Ga4CoTi5 (No. 123)
functional: DFT (r2SCAN)
energy of formation: -0.5 eV/atom

Ni14GeSi (No. 123)
functional: DFT (r2SCAN)
energy of formation: -0.1 eV/atom

Sn2Cu4S5 (No. 166)
functional: DFT (r2SCAN)
energy of formation: -0.3 eV/atom

BaSr2Al (P4mm)
functional: DFT (r2SCAN)
energy of formation: -0.1 eV/atom

GaRh3Ca2 (No. 166)
functional: DFT (r2SCAN)
energy of formation: -0.6 eV/atom

Sn5SrBa4O15 (No. 123)
functional: DFT (r2SCAN)
energy of formation: -2.5 eV/atom

GaZnPtSr (No. 160)
functional: DFT (r2SCAN)
energy of formation: -0.7 eV/atom

NpSc3Cs3Se8 (No. 166)
functional: r²SCAN+rVV10
energy of formation: -1.8 eV/atom